First-principles data

* low-density amorphous structure of InGaZnO₄ at 5.53 grams per cubic centimetre, O atom (bonded to 2 Ga and 1 Zn; 2.42 Å from the defect) at an O vacancy (charge +2; the missing O was bonded to 2 Ga and 2 Zn; nearest metals Zn at 2.1 Å, Ga at 2.3 Å, Ga at 2.4 Å, Zn at 2.4 Å and Ga at 2.9 Å): LAK on r2SCAN geometries (remark: such values missed their lab check; a learned potential made the glass) quadrupole coupling C_Q of ¹⁷O 4.62 MHz